Calculated properties

[r2SCAN+rVV10] β-Si3N4(0001) slab capped with 6.0 OH/nm² and 6.0 NH/nm², etch step (*N)2SiF2 + HF(g) + NH3(g) → (*N)SiF3 + *NH + NH3(g) (HF breaking the Si-N back bond, with NH3 as the proton's relay; once the site has reacted with 1 HF; the site also has a dative bond to *NH2), periodic slab with a lateral area of 1.50 nm² (remark: this method missed its lab check on barriers; a higher saddle may lie on the way; a lower path may exist; the saddle covers only a later part of the step; the surface is metastable, as it has a lower form): saddle-point energy relative to the separated-reactant asymptote = -0.15 eV
[rev-vdW-DF2//r2SCAN+rVV10] amorphous SiO2 with 4.1 OH per nm², reaction O-H* + Mo(PhEt)2 → O-Mo(PhEt)(PhEt·H)* (Mo(PhEt)2 = bis(ethylbenzene)molybdenum) at a full inhibitor layer of acetic acid (bound by AcOH + OH* → C2H3O2* + H2O; 3.4 per nm²), less one molecule per cell,, 1.45 nm² cell (remark: not checked against measurements; an unconfirmed saddle; one patch of a glass that a learned potential made; the slab has a lower form): ΔE‡ relative to the separated reactants = 1.40 eV, ΔETS = ETS(with inhibitor) − ETS(without inhibitor), best site on each surface = 1.45 eV
[optB88-vdW//r2SCAN+rVV10] clean (110) surface of tungsten, reaction Ru(EtCp)2 → C14H17Ru* + H* (by C-H scission; Ru(EtCp)2 = bis(ethylcyclopentadienyl)ruthenium) at a full inhibitor layer of 3-hexyne (bound by hexyne → C6H9* + ½ H2; 3.4 per nm²), less one molecule per cell,, lateral cell area: 1.48 nm² (remark: not checked against measurements): ΔE‡ relative to the separated reactants = 0.13 eV, reaction barrier from the adsorbed state = 1.20 eV, ΔETS = ETS(with inhibitor) − ETS(without inhibitor), best site on each surface = 3.25 eV, adsorbed-product state energy with respect to the isolated reactants = -1.14 eV
[HSE06-D3(BJ)//r2SCAN+rVV10] amorphous HfO2 surface bearing 6.7 OH groups per nm², reaction MoO2Cl2 → MoO2Cl* + Cl* at a full inhibitor layer of 3-hexyne (bound by hexyne + H* → C6H11*; 2.5 per nm²), lateral cell area: 1.19 nm² (remark: not checked against measurements; from a constrained structure, not a true saddle; one patch of a glass that a learned potential made; the true top may be higher): ΔE‡ relative to the separated reactants = -0.43 eV, ΔETS = ETS(with inhibitor) − ETS(without inhibitor), best site on each surface = 1.41 eV